Calculated properties

Task: estimate the r2SCAN ΔSCF result for an O atom (neighbours Ga at 1.90 Å (which has 4 O), Ga at 1.97 Å (5 O), In at 2.20 Å (5 O), In at 2.24 Å (6 O); 2.45 Å from the defect) at an O vacancy holding one H (charge +1; as H on metal; the missing O was bonded to 1 In and 2 Ga; nearest metals Ga at 1.7 Å, In at 2.0 Å, Ga at 2.6 Å, Ga at 3.3 Å and In at 3.4 Å) in amorphous In-Ga mixed oxide with a molar In-to-Ga ratio of 1:2 (remark: not checked against measurements; a learned potential made the glass; without the cell's charged background, about 0.2 eV higher per unit of positive charge).
Answer: O 1s XPS binding energy shift vs. the mean over O atoms in the defect-free film 0.60 eV

Q: What does HSE06 ΔSCF give for a Si atom (bonded to 2 O at 1.61 to 1.64 Å, 1 N at 1.70 Å and 1 Si at 2.42 Å; 1.3 Å from the defect's centre; 0.1 Å into the amorphous Si3N4 from the interface) at an O vacancy (charge -1; spin moment 1 μB; 0.3 Å into the amorphous Si3N4 from the interface) in a stack of Si3N4 capped with SiO2 (remark: atoms' shifts narrowly missed their lab check; one small model of the interface; the mean of any spin-split line; the carrier is trapped on other atoms nearby; the frozen core made Si's shifts 12% too large in test molecules)?
A: The Si 2p CLS vs. the same atom with the defect absent is -1.49 eV.